First-principles data

At the DFT (r2SCAN) level, LaZnAl in No. 62 shows a mean interband ε2 from 800 to 2500 nm of 39.

According to DFT (r2SCAN), Sr2AgAu6Zn in C2/m has a mean interband ε2 from 800 to 2500 nm of 29.

According to DFT (r2SCAN), Zr4IrAu in No. 123 has a mean interband ε2 from 800 to 2500 nm of 46.

At the DFT (r2SCAN) level, CaLaNi6Pd2B2 in No. 191 shows a mean interband ε2 from 800 to 2500 nm of 41.

At the DFT (r2SCAN) level, Pu5Os3 in I4/mcm shows a mean interband ε2 from 800 to 2500 nm of 59.

At the DFT (r2SCAN) level, NbRhAs in Pnma shows a mean interband ε2 from 800 to 2500 nm of 29.

At the DFT (r2SCAN) level, Ba2PtAg3 in No. 69 shows a mean interband ε2 from 800 to 2500 nm of 14.

According to DFT (r2SCAN), WPt2Au in No. 123 has a mean interband ε2 from 800 to 2500 nm of 46.

According to r2SCAN+rVV10, La4P3S in No. 65 has a mean interband ε2 from 800 to 2500 nm of 0.49.

At the DFT (r2SCAN) level, Y5Pt2Ge5 in C2/m shows a mean interband ε2 from 800 to 2500 nm of 32.

At the DFT (r2SCAN) level, RbNaIn4 in No. 191 shows a mean interband ε2 from 800 to 2500 nm of 14.

At the DFT (r2SCAN) level, HfOsP in P-62m shows a mean interband ε2 from 800 to 2500 nm of 26.

At the DFT (r2SCAN) level, CaLaPd2P2 in No. 194 shows a mean interband ε2 from 800 to 2500 nm of 14.

At the DFT (r2SCAN) level, Rh2TiGa in No. 139 shows a mean interband ε2 from 800 to 2500 nm of 15.

At the DFT (r2SCAN) level, HfPdZnIn in No. 216 shows a mean interband ε2 from 800 to 2500 nm of 16.

At the DFT (r2SCAN) level, MoPd5Pt2 in No. 55 shows a mean interband ε2 from 800 to 2500 nm of 86.

At the DFT (r2SCAN) level, Sr2RhSn2 in No. 12 shows a mean interband ε2 from 800 to 2500 nm of 23.

According to DFT (r2SCAN), Ti3Mn2Pd in No. 123 has a mean interband ε2 from 800 to 2500 nm of 42.

According to DFT (r2SCAN), LaCuGa in No. 187 has a mean interband ε2 from 800 to 2500 nm of 32.

According to r2SCAN+rVV10, SrNbP in No. 129 has a mean interband ε2 from 800 to 2500 nm of 15.

According to DFT (r2SCAN), Ti3Co2Zn in No. 123 has a mean interband ε2 from 800 to 2500 nm of 35.

According to r2SCAN+rVV10, LaYSbTe in No. 160 has a mean interband ε2 from 800 to 2500 nm of 0.99.

According to DFT (r2SCAN), Ti2TaSn in No. 63 has a mean interband ε2 from 800 to 2500 nm of 38.

According to DFT (r2SCAN), TiB in Cmcm has a mean interband ε2 from 800 to 2500 nm of 14.